OH-terminated amorphous InGaZnO4 (6.9 OH nm⁻²), band of the O-H stretch of OH bonded to Ga (the lower in wavenumber of 2 such; one mode per cell) at the reacting site after the step O-GaMe2* + H2O → O-GaMe(OH)* + CH4 (earlier: GaMe3 binds at O-H and loses Me as CH4), slab model with a cell area of 1.2 nm² / GGA-PBEsol (remark: not checked against measurements; one small patch, and a learned potential made the glass; the product may have lower forms) / absolute IR intensity A per cell (E-field perpendicular to the surface): 7.3 km/mol
hydroxylated α-Al2O3(0001) slab bearing 15.3 bridging OH per square nanometer of surface, band of the antisymmetric C-H stretch of CH3 bonded to Al (4 modes per cell) at the reacting site after the step O-SiMe3* + AlMe3 → O-AlMe2* + SiMe4 (earlier: SiMe3(NMe2) binds at O-H and loses NMe2 as HNMe2), slab model with a cell area of 1.4 nm² / GGA-PBEsol (remark: not checked against measurements; the product may have lower forms; rough, from few k-points) / IR band intensity per simulation cell (sum over both field directions parallel to the surface): 44 km/mol
InP (001) (clean, 2x4 mixed-dimer reconstruction), reaction Si2H6(g) → SiH3* + SiH3* (dissociative adsorption; SiH3 goes to the P atom and SiH3 to the In atom) at the two atoms of one dimer (bare In and bare P), 2.77 nm² simulation cell / RPBE//r2SCAN+rVV10 (remark: r2SCAN+rVV10 missed its lab check on barriers; the path's product lies well above the lowest) / activation energy of the reverse reaction: 0.71 eV
formation of acac_ads and H_ads from Hacac_ads on the Rh(100) slab, Hacac: acetylacetone (enol), acac: acetylacetonate / RPBE//rev-vdW-DF2 (remark: not checked against measurements) / ΔE_rxn (species adsorbed separately): -0.01 eV
AlN, C_Al center, net magnetization 1 μB (q = 0), 0 μB (q = -1) / HISS (remark: this method missed its lab check) / charge-state transition level (0/−1) referenced to the VBM: 4.62 eV / charge-state transition level (0/−1) under the CBM: 2.00 eV
ferroelectric LiTaO3 [R3c], interstitial C / DD-RSH-CAM (remark: a lower state may be missing; a charge may not be stable; this method missed its lab check) / charge-state transition level (−1/−2) under the CBM: 1.20 eV
phosphorus diffusion along the Σ=5 (001) twist boundary of face-centred cubic Ir / RPBE (remark: the same calculation in r2SCAN missed its lab check) / activation energy Q for diffusion parallel to [310], incl. any defect formation: 1.81 eV / activation energy Q for diffusion parallel to [-130], incl. any defect formation: 1.80 eV / activation energy difference relative to bulk diffusion, along the easiest direction: -0.26 eV / lowest grain-boundary diffusion activation energy relative to bulk, including the segregation energy: -1.70 eV
TS for the homogeneous vapor-phase exchange of ligands that converts ScBr3 and SiH2I2 into ScBr2I and SiH2BrI, S = 0 pathway / ωB97X-D3(BJ) / abs(ν_imag): 126 cm-1 / total Hirshfeld charge of the reactant 1 fragment: -0.10 e